Task: estimate the DD-r²SCAN result for Si on the As site adjacent to a Ga vacancy in cubic gallium monoarsenide (M_tot = 1 μ_B at q = -1, M_tot = 0 μ_B at q = -2) (remark: one charge is never the lowest (negative U); such values missed their lab check).
Answer: PL band width W(0 K) for electron capture by the -1 state 0.11 eV and PL band width W(0 K) for hole capture by the -2 state 0.08 eV

Task: estimate the DD-PBE0 on HSE06 geometries result for C on the O site adjacent to Ti on the Hf site in hafnium zirconate in Pc (polar orthorhombic phase, Hf and Zr in alternate (001) planes, charge +1, spin 1/2, on the O site with 2 Hf and 1 Zr at a mean 2.11 Å, about C1 symmetry, nucleus: Ti with 6 O at 1.96 to 2.33 Å and 1 C at 2.02 Å, part of the defect, 2.02 Å from the atom with the most spin) (remark: transition-metal guests' couplings missed their lab check; this charge is never the stable one; the orbital term is left out, and may be large).
Answer: ⁴⁷Ti anisotropic hyperfine coupling b (A∥ = a + 2b) 0.39 MHz

Task: estimate the DFT-HSE06 result for Ga on Si's site near the interface of pseudomorphic Si0.75Ge0.25 on Si(001) (site with 4 bonded Si neighbours, 2.0 Å into Si from interface 1) (remark: one site in one model; shallow levels aren't counted).
Answer: q (E_VBM ≤ E_F ≤ E_CBM, Si0.75Ge0.25) -1 e

Task: estimate the r²SCAN on HSE06 geometries result for S on the O site adjacent to a H interstitial in baddeleyite-type hafnium(IV) oxide (charge 0, spin 1/2, on the O site with 3 Hf at a mean 2.08 Å, about C1 symmetry, nucleus: O with 4 Hf at 2.14 to 2.28 Å, 4.58 Å from the atom with the most spin) (remark: this charge is never the stable one).
Answer: ¹⁷O nuclear quadrupole coupling e²Qq/h -0.87 MHz and spin-up minus spin-down electron count in the atom's Voronoi cell 0.020 electrons

Task: estimate the r²SCAN on r²SCAN+rVV10 geometries result for the adsorbed product of the step O-H* + ZrCp(NMe2)3 → O-Zr(C5H5)(NMe2)2* + HNMe2 on hydroxylated α-Al2O3(0001), with 5.1 terminal OH and 5.1 bridging OH per nm² (coverage 0.73 per nm²) (remark: the product may have lower forms).
Answer: change in vacuum level on adsorption (after minus before) -1.35 eV

Task: estimate the RPBE//r²SCAN+rVV10 result for the etch step (*Ge)SiF3 → *GeF + SiF2(g) (SiF2 leaving) on Ge(111) with a monolayer of H (one on each outermost Ge atom) (1.25 nm² supercell) (remark: r2SCAN+rVV10 missed its lab check on desorption).
Answer: reaction energy E_rxn with the separated products as the final state 2.29 eV and E_des of the gaseous product -0.08 eV

Task: estimate the ωB97M-V//ωB97X-D3(BJ) result for the gas-phase ligand exchange SnH2(CH3)2 + AlH3 → SnH3(CH3) + AlH2(CH3) (remark: not checked against measurements).
Answer: singlet TS enthalpy relative to isolated reactants (T = 298 K) 34.4 kJ/mol

Q: What does r²SCAN+rVV10 give for the added Co atom (originally bonded to 3 Co) carrying 2 HCOO on Co(0001) with one atom added on the surface (surface unit cell of 1.31 nm²) (remark: a state may be metastable)?
A: The QTAIM charge of the Co atom is 0.63 e, the summed ligand Bader charge is -1.42 e, the outward shift of the Co atom is 0.13 Å, the smallest bond length linking the cobalt atom to the surface is 2.26 Å and the no. of Co-surface bonds left is 4.

Task: estimate the PBEsol ΔSCF on r²SCAN+rVV10 geometries result for a Si atom (in a molecule with no bond to the surface; bonded to 3 O and C) of intact adsorbed (3-aminopropyl)triethoxysilane on α-cristobalite SiO2(101) surface with 2.4 OSi(CH3)3 and 2.4 OH groups per nm² (surface concentration Γ = 0.61 nm⁻²) (remark: its lab check passed, but had no case like this; one of several forms of this termination).
Answer: Si 2p3/2 BE (vs. E_vac of the adsorbate-free surface, one-point calibration to experiment) 106.36 eV and Si 2p3/2 core-level shift with respect to the substrate line -1.22 eV

Q: What does HSE06 on r²SCAN+rVV10 geometries give for γ-InSe in space group R3m with Br on 3.12% of its Se sites, N(Br) = 5.3×10²⁰ cm⁻³ (bulk layered solid, neutral supercell doping, In-bonded site (3 neighbors) in the +z half of its layer, frozen undoped r2SCAN+rVV10 lattice, site point group 3m, scalar-relativistic (no SOC)) (remark: this method missed its lab check; another form is close in energy, and other methods may prefer it; the sampled k-points may miss some valleys)?
A: The optical (conductivity) effective mass of electrons is 0.337 mₑ and the unscreened plasma frequency is 1.47 eV.

Task: estimate the r²SCAN+rVV10 result for aluminum-doped ZrO2, monoclinic P21/c polymorph, 12.5% cation-site substitution, 3.12% of O sites vacant as compensation (Zr28Al4O62 SQS supercell, one configuration, matched to the polar phase's (001) plane at 0% biaxial strain, own lowest-energy orientation) (remark: not checked against measurements).
Answer: min(a_pc, b_pc, c_pc) 5.015 Å, length of the middle pseudocubic axis 5.229 Å and longest pseudocubic lattice parameter 5.277 Å

Task: estimate the r²SCAN+rVV10//rev-vdW-DF2 result for CHCHC adsorbed on Ir(211) precovered with 5.5 O per nm² (1.09 nm² cell) (remark: the same calculation in rev-vdW-DF2 missed its lab check on clean surfaces).
Answer: formation energy relative to CH4(g) and H2(g) 3.00 eV and adsorption energy difference from the bare surface (positive if weaker) 0.74 eV

Q: What does DFT-r2SCAN give for Mo_Si at the CoSi2(111) (Si-terminated)/TaN(0001) (WC-type, N-terminated) coincidence interface (substituting for Si 0.6 Å from the interface plane, one solute atom per 0.86 nm², matched at 7:12 surface cells, rotated by 10.9°, TaN strained by -2.2% and -2.2%) (remark: not checked against measurements; an idealized interface, with no sites tried inside the TaN; a lower structure may exist; the clean interface may be only metastable)?
A: The E_seg relative to a substitutional site in bulk CoSi2 (negative if bound) is -0.42 eV.

Q: What does r²SCAN with HSE06 band edges give for a Pd interstitial in anosovite-type tritantalum pentanitride (atoms exchanged with reservoirs of the pure elements) (remark: a lower state may be missing; not checked against measurements)?
A: The defect formation enthalpy with the Fermi energy at midgap is 0.92 eV and the ground-state defect charge for E_F − E_V = E_g/2 is 2 e.

Q: What does r²SCAN ΔSCF give for an added O atom (bonded to 6 Ti at 2.15 to 2.27 Å; 4.2 Å into the electrode from the electrode's outer plane) at O on N's site (4.2 Å into the electrode from the electrode's outer plane) in a stack of amorphous SiO2 film with TiN(001) top and bottom electrodes and 1.7 × 10¹⁴ cm⁻² of extra oxygen (remark: atoms' shifts narrowly missed their lab check; one small model of the interface; the shift's zero is unsure by a few tenths of an eV; includes this model's interface dipole)?
A: The shift in the oxygen 1s core-electron binding energy from its mean between 3 and 5.5 Å from the metal in defect-free amorphous SiO2 is -1.19 eV.

Q: What does DFT-r2SCAN give for Ag in the core of a Σ7 (0001) twist GB in hexagonal close-packed Ru (substituted for Ru, areal solute concentration 0.75 atoms/nm²)?
A: The nearest-neighbour Ag–Ru spacing (minimum) is 2.51 Å, the Bader charge on the silver solute is -0.11 e and the GB expansion along the plane normal, referenced to the clean GB is 0.02 Å.

Task: estimate the DFT-r2SCAN result for an O atom (of a hydroxyl; neighbours Zn at 1.94 Å (which has 4 O), In at 2.06 Å (5 O); H at 0.987 Å; 0.99 Å from the defect) at interstitial H (charge +1; as a hydroxyl; nearest metals Zn at 2.5 Å, In at 2.7 Å, Zn at 2.7 Å, In at 2.8 Å and In at 3.5 Å) in amorphous In-Ga-Zn oxide (In:Ga:Zn = 2:1:2) (remark: not checked against measurements; a learned potential made the glass; includes a lasting rearrangement of the glass; without the cell's charged background, about 0.2 eV higher per unit of positive charge; with the core hole its sign may differ).
Answer: initial-state O 1s core-level binding energy shift relative to the O average in the defect-free film 0.72 eV and O 1s BE shift (initial state only, same atom, defective minus pristine) 0.88 eV

Q: What does PBE0-D3(BJ)//ωB97X-D3(BJ) give for the gas-phase dissociative ionization e⁻ + MgCl(NEtMe) → Mg(NEtMe)⁺ (rearranged) + Cl + 2 e⁻ (remark: not checked against measurements)?
A: The 0 K thermochemical threshold energy is 11.45 eV.

Task: estimate the DFT-PBEsol result for cubic zinc blende Al0.67Sc0.33N with As replacing 2.08% of the anions (stress-free, Al32Sc16N47As SQS supercell, one configuration) (remark: not checked against measurements).
Answer: ΔE relative to wurtzite 101.3 meV per formula unit

Task: estimate the rev-vdW-DF2 on r²SCAN+rVV10 geometries result for one Kr atom in amorphous-phase SnO2 (lowest-energy solute site in one amorphous cell, centred 2.28 Å from the nearest atom of the solute-free host, minimum solute–host separation r(Kr–O) = 2.65 Å) (remark: not checked against measurements; a learned potential made the glass).
Answer: solution energy E_sol (gas-phase reference, negative = bound) 1.68 eV

Task: estimate the optB88-vdW on rev-vdW-DF2 geometries result for an ordered monolayer of the alcohol C12H26O (R-OH → RO* + ½ H2, R = dodecyl) on bare Ta(110) surface (areal density 3.72 nm⁻², 2-molecule supercell) (remark: this kind of calculation missed its lab check; such changes were mostly too negative; noisy by about 0.05 eV).
Answer: work function change upon coating -2.08 eV

Q: What does PBEsol on HSE06 geometries give for a substitutional S impurity in cubic diamond (carbon) (charge +1, spin 1/2, about C3v symmetry, nucleus: S with 4 C at 1.69 to 1.82 Å, part of the defect and with the most spin) (remark: the isotropic part lacks core polarization)?
A: The ³³S Fermi contact hyperfine coupling is 57.2 MHz and the ³³S axial hyperfine coupling constant b (where A∥ = a + 2b) is 30.6 MHz.

Q: What does r²SCAN ΔSCF on r²SCAN+rVV10 geometries give for a C atom (bonded to 3 H and C) of intact adsorbed EtCOOH on bare anatase TiO2(101) (coverage 0.86 per nm²) (remark: not checked against measurements)?
A: The C 1s binding energy shift referenced to gas-phase C2H5COOH (C bonded to 3 H and C) is -0.42 eV, the initial-state part of the C 1s shift (relative to C bonded to 3 H and C in gaseous EtCOOH) is 0.86 eV and the final-state (screening) part of the C 1s shift (relative to C bonded to 3 H and C in gaseous EtCOOH) is -1.28 eV.

Q: What does LAK on r²SCAN geometries give for cubic ZnS (F-43m) with Br on 6.25% of the S sites (1.6×10²¹ cm⁻³) (periodic array of neutral dopants, at the undoped r2SCAN lattice, no spin-orbit coupling) (remark: the same calculation in HSE06 missed its lab check)?
A: The calculated electron-induced band gap change in the pristine host (jellium model, equal carrier density) is 0.001 eV.